Computed values

r2SCAN meta-GGA run on monoclinic Ag5Co2La4 (P2/m, monoclinic) finished: EFG V_zz (Co) = 4.01 ×10²¹ V/m², EFG asymmetry parameter η at the Co site = 0.74, absolute value of eQV_zz/h at the cobalt nucleus = 40.7 MHz, highest ν_NQR(Co) = 8.22 MHz